DFT results

Calculations on Al at the Si position (AlSi) (site 3 of 3) in silica (space group C2) (1 in 8) with r2SCAN0 yield a calculated max. energy gap near E_F of 6.764 eV, a calculated HOMO-LUMO energy gap ΔE_HL of 1.154 eV, a total magnetic moment per cell of 1 μB and a highest spin moment of any atom of 0.205 μB. Experimentally, undoped SiO2 (phase not stated) has a band gap of 9.0 eV (indirect).

With HSEsol, we obtain for a neutral Al-site vacancy (VAl) in lithium aluminum disulfide (space group P3m1) (36-atom cell) a calculated max. energy gap near E_F of 1.575 eV, a calculated HOMO-LUMO energy gap ΔE_HL of 1.413 eV, a total magnetic moment per cell of 1 μB and a highest spin moment of any atom of 0.349 μB.

Calculations on As at the S position (AsS) in a sheet of zirconium disulfide (under +1% of biaxial strain in its plane, 7.14% As) with revPBE (remark: doubtful) yield a calculated max. energy gap near E_F of 0.853 eV.

Calculations on Mg at the Na position (MgNa) (11-fold site) in Na3As-type sodium antimonide (1 in 18) with HSE03 yield a calculated max. energy gap near E_F of 0.677 eV and a calculated HOMO-LUMO energy gap ΔE_HL of 0.000 eV. Experiment gives Na3Sb (hexagonal, P63/mmc) a band gap of 1.1 eV (n-type photocathode).

Calculations on C at the N position (CN) (next to 3 Si) in Hf3Si3N8 (space group R3) (12.5% C) with HSE06 (remark: doubtful) yield a calculated max. energy gap near E_F of 1.832 eV.

With HSEsol, we obtain for GeSi3 (space group P3m1) a calculated max. energy gap near E_F of 1.092 eV and a calculated HOMO-LUMO energy gap ΔE_HL of 1.092 eV.

Calculations on SnGeSiN4 (space group Pm) with HSE06@PBE yield a calculated max. energy gap near E_F of 3.018 eV and a calculated HOMO-LUMO energy gap ΔE_HL of 3.018 eV.

With PBE0, we obtain for N at the O position (NO) (site 5 of 7) in Na2Mn3O7 (sodium manganese oxide) (space group P-1) (1 in 14) (remark: doubtful) a calculated max. energy gap near E_F of 2.386 eV, a calculated HOMO-LUMO energy gap ΔE_HL of 2.386 eV, a total magnetic moment per cell of 17 μB and a highest spin moment of any atom of 2.967 μB.